Computed values

Crystal  Case  Theory  Remark  Result
amorphous SiO2 with 4.1 OH per 100 Å² of surface  bis(ethylbenzene)molybdenum adsorbed on a full inhibitor layer of bis(dimethylamino)dimethylsilane (bound by SiMe2(NMe2)2 + H* → SiC4H12N* + C2H7N; 2.1 per nm²), simulation cell cross-section 1.45 nm²  transition-state theory on optB88-vdW//r2SCAN+rVV10  not checked against measurements; one patch of a glass that a learned potential made; the slab has a lower form; with estimated vibrations  Arrhenius activation energy of molecular desorption (250 °C) 0.95 eV; log10 of the rate constant of molecular desorption in s⁻¹ (150 °C) 7.1; log10 of the rate constant of molecular desorption in s⁻¹ (250 °C) 9.3; log10 of the rate constant of molecular desorption in s⁻¹ (350 °C) 10.8
amorphous Al2O3 with 7.2 OH per 100 Å² of surface  bis(ethylbenzene)molybdenum adsorbed on a full inhibitor layer of ethanol (bound by EtOH + OH* → C2H5O* + H2O; 5.4 per nm²), simulation cell cross-section 1.11 nm²  transition-state theory on optB88-vdW//r2SCAN+rVV10  not checked against measurements; crowded by its periodic images; one patch of a glass that a learned potential made; the slab has a lower form; with estimated vibrations  Arrhenius activation energy of molecular desorption (250 °C) 0.88 eV; log10 of the rate constant of molecular desorption in s⁻¹ (150 °C) 7.9; log10 of the rate constant of molecular desorption in s⁻¹ (250 °C) 10.0; log10 of the rate constant of molecular desorption in s⁻¹ (350 °C) 11.3
adsorbate-free amorphous HfO2  MoCl5 adsorbed on a full inhibitor layer of butanethiol (bound by BuSH → C4H9S* + H*; 0.8 per nm²), simulation cell cross-section 1.19 nm²  transition-state theory on r2SCAN+rVV10  not checked against measurements; one patch of a glass that a learned potential made; with estimated vibrations  Arrhenius activation energy of molecular desorption (400 °C) 2.63 eV; log10 of the prefactor of molecular desorption in s⁻¹ (400 °C) 16.8; log10 of the rate constant of molecular desorption in s⁻¹ (250 °C) -8.6; log10 of the rate constant of molecular desorption in s⁻¹ (400 °C) -2.9; log10 of the rate constant of molecular desorption in s⁻¹ (550 °C) 0.7
clean (110) facet of W  tetrakis(tert-butoxo)hafnium adsorbed on a full inhibitor layer of butanethiol (bound by BuSH → C4H9* + S* + ½ H2; 2.7 per nm²), less one molecule per cell,, simulation cell cross-section 1.48 nm²  transition-state theory on rev-vdW-DF2//r2SCAN+rVV10  not checked against measurements; with estimated vibrations  Arrhenius activation energy of molecular desorption (250 °C) 0.92 eV; log10 of the rate constant of molecular desorption in s⁻¹ (150 °C) 9.9; log10 of the rate constant of molecular desorption in s⁻¹ (250 °C) 12.0
bare Ru(0001)  tricarbonyl(1,3-cyclohexadiene)ruthenium adsorbed on a full inhibitor layer of (dimethylamino)trimethylsilane (bound by SiMe3(NMe2) → SiC5H14N* + ½ H2; 1.9 per nm²), less one molecule per cell,, 1.57 nm² cell  transition-state theory on rev-vdW-DF2//r2SCAN+rVV10  not checked against measurements; the inhibitors move aside, over an unknown barrier; with estimated vibrations  Arrhenius activation energy of molecular desorption (250 °C) 3.38 eV; log10 of the rate constant of molecular desorption in s⁻¹ (150 °C) -19.4; log10 of the rate constant of molecular desorption in s⁻¹ (250 °C) -11.7; log10 of the rate constant of molecular desorption in s⁻¹ (350 °C) -6.5
β-Si3N4(0001) with 6.0 OH and 6.0 NH per nm²  tetrakis(tert-butoxo)hafnium adsorbed, 1.50 nm² cell  transition-state theory on r2SCAN+rVV10  not checked against measurements; the slab has a lower form  Arrhenius activation energy of molecular desorption (250 °C) 0.98 eV; log10 of the prefactor of molecular desorption in s⁻¹ (250 °C) 21.3; log10 of the rate constant of molecular desorption in s⁻¹ (150 °C) 9.6; log10 of the rate constant of molecular desorption in s⁻¹ (250 °C) 11.8